First-principles data

According to r²SCAN, orthorhombic Hf4CN2 (space group Cmme) (pressurized to 5 GPa) has a longest center-to-vertex distance in the Hf coordination polyhedron of 2.270 Å and a relative volume variation of -2.040 %. According to GGA-PBE, orthorhombic ordered Hf0.5Ti0.5N (space group Pmmn) has a longest center-to-vertex distance in the Hf coordination polyhedron of 2.261 Å. At the GGA-PBE level, orthorhombic ordered Hf0.5Zr0.5Si (space group Pmc21) shows a longest center-to-vertex distance in the Hf coordination polyhedron of 2.913 Å. At the GGA-PBEsol level, monoclinic HfSnO4 (space group P21/m) (+0.5% (010) biaxial strain) shows a longest center-to-vertex distance in the Hf coordination polyhedron of 2.350 Å and an ε_zz (z normal to the (010) plane) of -0.387 %. At the GGA-PBEsol level, Hf4ZrO10 (space group C2/m) (at 2.5 GPa) shows a longest center-to-vertex distance in the Hf coordination polyhedron of 2.174 Å and a relative volume variation of -0.907 %. At the PBE+D3(BJ) level, monoclinic HfNbSn2S8 (space group Cm) (-0.5% (100) biaxial strain) shows a longest center-to-vertex distance in the Hf coordination polyhedron of 2.578 Å and an ε_zz (z normal to the (100) plane) of 0.290 %. At the GGA-PBEsol level, monoclinic Hf2TiVO8 (space group Pm) (+0.75% (010) biaxial strain) shows a longest center-to-vertex distance in the Hf coordination polyhedron of 2.163 Å and an ε_zz (z normal to the (010) plane) of -0.584 %. At the GGA-PBEsol level, monoclinic ordered Hf0.25Ti0.75O2 (space group Cm) (+2.4% (010) biaxial strain) shows a longest center-to-vertex distance in the Hf coordination polyhedron of 2.260 Å and an ε_zz (z normal to the (010) plane) of -1.879 %. At the GGA-PBE level, hexagonal Hf6CoBi2 (space group P-62m) (+3% (0001) biaxial strain) (remark: doubtful) shows a longest center-to-vertex distance in the Hf coordination polyhedron of 3.545 Å. At the GGA-PBE level, orthorhombic HfSiO4 (space group Cmmm) (under uniaxial strain of -1.5% in the [001] direction) shows a longest center-to-vertex distance in the Hf coordination polyhedron of 2.114 Å and an avg. transverse strain ε_T of 0.443 %. At the DFT-LDA level, orthorhombic IrHf2NbO8 (space group Cmm2) (under uniaxial strain of +1.2% in the [100] direction) shows a longest center-to-vertex distance in the Hf coordination polyhedron of 2.153 Å and an avg. transverse strain ε_T of -0.183 %. At the DFT-LDA level, orthorhombic HfVO4 (space group Pmc21) (under uniaxial strain of +1% in the [001] direction) shows a longest center-to-vertex distance in the Hf coordination polyhedron of 2.089 Å. At the GGA-PBE level, orthorhombic Hf2TiN3 (space group Immm) (+1.6% (001) biaxial strain) shows a longest center-to-vertex distance in the Hf coordination polyhedron of 2.263 Å and an ε_zz (z normal to the (001) plane) of -1.070 %. According to GGA-PBEsol, HfZrO4 (space group Pmmn) (at 4.5 GPa) has a longest center-to-vertex distance in the Hf coordination polyhedron of 2.061 Å and a relative volume variation of -2.166 %. According to GGA-PBEsol, orthorhombic Hf4C3N (space group Cmmm) (under uniaxial strain of +1.5% in the [100] direction) has a longest center-to-vertex distance in the Hf coordination polyhedron of 2.314 Å and an avg. transverse strain ε_T of -0.291 %.